Computed values

## ordered Ga0.625Al0.375P (Amm2)
PET-OMAD-S (machine-learned potential) results
Debye temperature derived from elastic moduli: 431.7 K

## PdAgF4 (C2/m)
DFT-PBEsol results
Debye temperature derived from elastic moduli: 209.0 K

## ordered Ge1.5Si1.5N4 (P-6)
DFT-PBEsol results
Debye temperature derived from elastic moduli: 703.4 K

## Li4Y3Ge4 (Immm)
DFT-r2SCAN results
Debye temperature derived from elastic moduli: 411.2 K

## LaSnO2Br (I4mm)
DFT-PBEsol results
Debye temperature derived from elastic moduli: 269.8 K

## RhTlSe2 (R-3m)
DFT-r2SCAN results
Debye temperature derived from elastic moduli: 192.9 K

## Hf3NiO (Cmcm)
DFT-PBEsol results
Debye temperature derived from elastic moduli: 341.7 K

## SrMnSO6 (P312)
DFT-HSE06 results
Debye temperature derived from elastic moduli: 581.3 K

## Pb4CaO5 (I4/m)
DFT-r2SCAN results
Debye temperature derived from elastic moduli: 215.9 K

## HgPt2Ca2 (Immm), using the Ca2Pt2Zn cell parameters
DFT-r2SCAN results
Debye temperature derived from elastic moduli: 209.2 K

## InSH (P-6m2), using the ScSH cell parameters
DFT-PBEsol results
Debye temperature derived from elastic moduli: 250.3 K

## Al5Te6 (C2/m)
DFT-PBEsol results
Debye temperature derived from elastic moduli: 268.5 K

## AlV2 (I4/mmm)
DFT-PBEsol results
Debye temperature derived from elastic moduli: 598.3 K

## ZrHfCd2N4 (P2/m), using the Mg2HfZrN4 cell parameters
DFT-r2SCAN results
Debye temperature derived from elastic moduli: 519.4 K

## KInCl3 (R-3)
DFT-r2SCAN results
Debye temperature derived from elastic moduli: 147.6 K

## 3R-CaSi2
DFT-r2SCAN results
Debye temperature derived from elastic moduli: 542.7 K

## CoIr2Zr (P4/mmm)
DFT-HSE06 results
Debye temperature derived from elastic moduli: 431.8 K

## LaSH (P-6m2)
DFT-PBEsol results
Debye temperature derived from elastic moduli: 403.1 K

## Be2Cd3S5 (Imm2), using the Cd3Be2Se5 cell parameters
DFT-r2SCAN results
Debye temperature derived from elastic moduli: 288.6 K

## SnGeSi4N8 (I-4)
DFT-HSE06 results
Debye temperature derived from elastic moduli: 782.8 K

## In2S3 (P21/m)
DFT-PBEsol results
Debye temperature derived from elastic moduli: 212.0 K

## hexagonal VB2
DFT (LDA) results
Debye temperature derived from elastic moduli: 1183 K
experiment: Debye temperature 810 K (calorimetric, low temperature, acoustic modes only convention, low-temperature heat capacity)

## HfZrNiCo (F-43m), on the lattice of HfZrRuCo
DFT-r2SCAN results
Debye temperature derived from elastic moduli: 303.1 K

## Zn2MgBa (R3m)
DFT-PBEsol results
Debye temperature derived from elastic moduli: 208.6 K

## PbNb2 (I4/mmm)
DFT-PBEsol results
Debye temperature derived from elastic moduli: 326.2 K

## In2La2ZnMg (Immm)
DFT-HSE06 results
Debye temperature derived from elastic moduli: 245.7 K

## Sr3PbS4 (P4/mmm)
DFT-r2SCAN results
Debye temperature derived from elastic moduli: 296.7 K

## AlMnCr (I4mm)
DFT-PBEsol results
Debye temperature derived from elastic moduli: 684.6 K

## ZrHf2O (Cc)
DFT-r2SCAN results
Debye temperature derived from elastic moduli: 340.3 K

## AgS (C2/c)
DFT-r2SCAN results
Debye temperature derived from elastic moduli: 195.4 K

## Pt3V2 (Cmcm)
DFT-r2SCAN results
Debye temperature derived from elastic moduli: 338.6 K

## Au2Cs3I (P4/mmm)
vdW-DF2 results
Debye temperature derived from elastic moduli: 103.6 K